Q: What does CCSD(T)//ωB97X-D3(BJ) give for the dissociative attachment process e + As(O)H → O⁻ + AsH in the gas phase (remark: not checked against measurements)?
A: The thermochemical threshold energy at 0 K is 3.26 eV.

Task: estimate the r²SCAN-D4//ωB97X-D3(BJ) result for the gas-phase dissociative ionization e⁻ + Ti(iPr)Cl3 → Ti(iPr)Cl2 + Cl⁺ + 2 e⁻ (remark: not checked against measurements).
Answer: thermochemical threshold energy at 0 K 17.54 eV

Task: estimate the r²SCAN-D4//ωB97X-D3(BJ) result for the gas-phase ion-pair formation e⁻ + PO(OMe)2 → P(OMe)2⁺ + O⁻ + e⁻ (remark: not checked against measurements).
Answer: thermochemical threshold energy at 0 K 10.64 eV

Task: estimate the B2GP-PLYP-D3(BJ)//ωB97X-D3(BJ) result for the gas-phase dissociative ionization e⁻ + Sn(OH)(Me-amd) → Sn(OH) + Me-amd⁺ (rearranged) + 2 e⁻ (Me-amd: N,N'-dimethylacetamidinato) (remark: not checked against measurements).
Answer: thermochemical threshold energy at 0 K 11.75 eV

Task: estimate the B2GP-PLYP-D3(BJ)//ωB97X-D3(BJ) result for the gas-phase dissociative ionization e⁻ + [GaI3]2 → GaI3⁺ + GaI3 + 2 e⁻ (remark: not checked against measurements).
Answer: thermochemical threshold energy at 0 K 10.24 eV

Task: estimate the CCSD(T)//ωB97X-D3(BJ) result for the gas-phase dissociative electron attachment e⁻ + InHMeCl → InHCl + CH3⁻ (remark: not checked against measurements).
Answer: thermochemical threshold energy at 0 K 2.65 eV

Task: estimate the CCSD(T)//ωB97X-D3(BJ) result for the gas-phase ion-pair dissociation e⁻ + HO₂ → OH⁺ + O⁻ + e⁻ (parent molecule: hydroperoxyl radical) (remark: not checked against measurements).
Answer: thermochemical threshold energy at 0 K 14.24 eV

Q: What does CCSD(T)//ωB97X-D3(BJ) give for the gas-phase dissociative electron attachment e⁻ + AuMe → Au + CH3⁻ (remark: not checked against measurements)?
A: The thermochemical threshold energy at 0 K is 2.62 eV.